DFT results

formula  case  method  remark  transition level above valence band of Si (0/-1) [eV]
interstitial H near the Si(001)/SiO2 interface  0.6 Å into the amorphous SiO2 from interface 1, bonded to 2 Si at charge +1, bonded to 1 Si at charge -1  r²SCAN  one site in one model; a metastable level in HSE06; its rebonding leaves an atom further out short of a bond; the same calculation in HSE06 missed its lab check  0.61